Ba2Ag2SbAs in P-6m2 | r2SCAN+rVV10 | total DOS at the Fermi energy calculated with SOC: 0.001 per eV per atom
PbOsO4 in Cmcm | DFT-r2SCAN | total DOS at the Fermi energy calculated with SOC: 0.41 per eV per atom
CaIrZnAl in Cmc21 | DFT-r2SCAN | total DOS at the Fermi energy calculated with SOC: 0.50 per eV per atom | cohesive energy E_c including the spin-orbit interaction: 3.95 eV/atom
La5Au2C2 in Pbam | DFT-r2SCAN | total DOS at the Fermi energy calculated with SOC: 0.76 per eV per atom
Sc6SbS5 in C2/m | DFT-r2SCAN | total DOS at the Fermi energy calculated with SOC: 0.48 per eV per atom
Sc4Rh3Ir in I4/mmm | DFT-r2SCAN | total DOS at the Fermi energy calculated with SOC: 0.27 per eV per atom | cohesive energy E_c including the spin-orbit interaction: 5.86 eV/atom
Mn5Sn7 in I4mm | DFT-r2SCAN | total DOS at the Fermi energy calculated with SOC: 0.50 per eV per atom
MgW2Rh9 in P4/mmm | DFT-r2SCAN | total DOS at the Fermi energy calculated with SOC: 0.63 per eV per atom | cohesive energy E_c including the spin-orbit interaction: 5.63 eV/atom
RhPt2Ga8 in C2/m | DFT-r2SCAN | total DOS at the Fermi energy calculated with SOC: 0.31 per eV per atom
Y2Ir3GaSi4 in P-4m2 | DFT-r2SCAN | total DOS at the Fermi energy calculated with SOC: 0.45 per eV per atom
ThRu2B2 in Fddd | DFT-r2SCAN | total DOS at the Fermi energy calculated with SOC: 0.28 per eV per atom
Ca2Pt4InSb3 in P-4m2 | DFT-r2SCAN | total DOS at the Fermi energy calculated with SOC: 0.48 per eV per atom